Computed values

DFT (PBEsol) run on D022 niobium trialuminide finished: bulk resistivity at room temperature = 22.2 μΩ·cm